Computed values

Q: What does r2SCAN+rVV10 give for the (-111) surface of monoclinic HfO2, bare at first, then loaded with 10.7 HF per nm² (in-plane supercell area: 1.31 nm2) (remark: a rebuilt layer, which a real surface needn't reach; from a provisional projection)?
A: The mean F-Hf ICOHP (added F bonded to 1 Hf) is -5.73 eV and the mean F-Hf bond order ICOBI (added F bonded to 1 Hf) is 0.63.